binary-encounter-Bethe (BEB) theory on Hartree-Fock orbitals with an ωB97M-V threshold predicts that gaseous Cr(OAc)3 (name: tris(acetato)chromium) (remark: not checked against measurements) has an electron-impact TICS at 10 eV of 0.00704 Å², an electron-impact TICS at 12 eV of 0.0602 Å², an electron-impact TICS at 15 eV of 0.827 Å², an electron-impact TICS at 20 eV of 4.46 Å², an electron-impact TICS at 30 eV of 11.7 Å² and an electron-impact TICS at 50 eV of 18.9 Å².

binary-encounter-Bethe (BEB) theory on G0W0 levels//ωB97X-D3(BJ) predicts that gaseous NbCl2 (name: niobium dichloride) (remark: not checked against measurements) has an electron-impact TICS at 10 eV of 0.331 Å², an electron-impact TICS at 12 eV of 0.831 Å², an electron-impact TICS at 15 eV of 2.84 Å², an electron-impact TICS at 20 eV of 5.94 Å², an electron-impact TICS at 30 eV of 9.57 Å² and an electron-impact TICS at 50 eV of 12.1 Å².

binary-encounter-Bethe (BEB) theory on G0W0 levels//ωB97X-D3(BJ) gives gaseous MoO2(NMe2)2 (name: bis(dimethylamido)dioxomolybdenum) (remark: not checked against measurements) an electron-impact TICS at 10 eV of 0.275 Å², an electron-impact TICS at 12 eV of 1.02 Å², an electron-impact TICS at 15 eV of 3.21 Å², an electron-impact TICS at 20 eV of 8.43 Å², an electron-impact TICS at 30 eV of 16.2 Å² and an electron-impact TICS at 50 eV of 22.9 Å².

binary-encounter-Bethe (BEB) theory on G0W0 levels//ωB97X-D3(BJ) predicts that gaseous GeCl3(acac) (name: (acetylacetonato)trichlorogermane) (remark: not checked against measurements) has an electron-impact TICS at 10 eV of 0.00303 Å², an electron-impact TICS at 12 eV of 0.722 Å², an electron-impact TICS at 15 eV of 3.73 Å², an electron-impact TICS at 20 eV of 9.98 Å², an electron-impact TICS at 30 eV of 19.1 Å² and an electron-impact TICS at 50 eV of 26.7 Å².

binary-encounter-Bethe (BEB) theory on G0W0 levels//ωB97X-D3(BJ) gives gaseous RuEt(CO)2 (name: dicarbonyl(ethyl)ruthenium) (remark: not checked against measurements) an electron-impact TICS at 10 eV of 0.601 Å², an electron-impact TICS at 12 eV of 1.71 Å², an electron-impact TICS at 15 eV of 3.39 Å², an electron-impact TICS at 20 eV of 7.21 Å², an electron-impact TICS at 30 eV of 12.9 Å² and an electron-impact TICS at 50 eV of 17.6 Å².

binary-encounter-Bethe (BEB) theory on G0W0 levels//ωB97X-D3(BJ) predicts that gaseous AlMe2(dmp) (name: (3-dimethylaminopropyl)dimethylaluminium) (remark: not checked against measurements) has an electron-impact TICS at 10 eV of 0.375 Å², an electron-impact TICS at 12 eV of 1.32 Å², an electron-impact TICS at 15 eV of 4.30 Å², an electron-impact TICS at 20 eV of 10.4 Å², an electron-impact TICS at 30 eV of 19.2 Å² and an electron-impact TICS at 50 eV of 25.9 Å².

binary-encounter-Bethe (BEB) theory on Hartree-Fock orbitals with an ωB97M-V threshold predicts that gaseous Mn(CF3)(CO)5 (name: pentacarbonyl(trifluoromethyl)manganese) (remark: not checked against measurements; its ionization threshold is unsure) has an electron-impact TICS at 10 eV of 0.105 Å², an electron-impact TICS at 12 eV of 0.380 Å², an electron-impact TICS at 15 eV of 0.999 Å², an electron-impact TICS at 20 eV of 2.74 Å², an electron-impact TICS at 30 eV of 8.66 Å² and an electron-impact TICS at 50 eV of 15.3 Å².

binary-encounter-Bethe (BEB) theory on G0W0 levels//ωB97X-D3(BJ) predicts that gaseous GeMe3(dmp) (name: (3-dimethylaminopropyl)trimethylgermane) (remark: not checked against measurements) has an electron-impact TICS at 10 eV of 0.270 Å², an electron-impact TICS at 12 eV of 1.37 Å², an electron-impact TICS at 15 eV of 4.51 Å², an electron-impact TICS at 20 eV of 11.7 Å², an electron-impact TICS at 30 eV of 21.9 Å² and an electron-impact TICS at 50 eV of 29.8 Å².

binary-encounter-Bethe (BEB) theory on G0W0 levels//ωB97X-D3(BJ) gives gaseous HNEtMe (name: ethylmethylamine) (remark: not checked against measurements) an electron-impact TICS at 10 eV of 0.134 Å², an electron-impact TICS at 12 eV of 0.417 Å², an electron-impact TICS at 15 eV of 1.38 Å², an electron-impact TICS at 20 eV of 3.93 Å², an electron-impact TICS at 30 eV of 7.82 Å² and an electron-impact TICS at 50 eV of 11.0 Å².

binary-encounter-Bethe (BEB) theory on G0W0 levels//ωB97X-D3(BJ) predicts that gaseous MoOClBr (name: bromochlorooxomolybdenum) (remark: not checked against measurements) has an electron-impact TICS at 10 eV of 0.0353 Å², an electron-impact TICS at 12 eV of 0.411 Å², an electron-impact TICS at 15 eV of 2.28 Å², an electron-impact TICS at 20 eV of 5.65 Å², an electron-impact TICS at 30 eV of 9.83 Å² and an electron-impact TICS at 50 eV of 13.0 Å².

binary-encounter-Bethe (BEB) theory on Hartree-Fock orbitals with an ωB97M-V threshold gives gaseous iPrCp (name: isopropylcyclopentadienyl radical) (remark: not checked against measurements; its ionization threshold is unsure) an electron-impact TICS at 10 eV of 0.607 Å² and an electron-impact TICS at 12 eV of 1.24 Å².

binary-encounter-Bethe (BEB) theory on G0W0 levels//ωB97X-D3(BJ) gives gaseous CBr3 (name: tribromomethyl radical) (remark: not checked against measurements) an electron-impact TICS at 10 eV of 0.166 Å², an electron-impact TICS at 12 eV of 0.843 Å², an electron-impact TICS at 15 eV of 3.11 Å², an electron-impact TICS at 20 eV of 6.78 Å², an electron-impact TICS at 30 eV of 11.3 Å² and an electron-impact TICS at 50 eV of 14.3 Å².